| formula | symmetry | case | theory | mean distance to the closest neighbouring atom [Å] | shortest bond length from Ge to its first coordination sphere [Å] | longest Ge–X distance (X = first-shell neighbor) [Å] |
|---|---|---|---|---|---|---|
| Sn5Ge5Si2 | Cm | strained +1.8% in shear between [100] and [010] | GGA-PBE | 2.549 | 2.455 | 2.742 |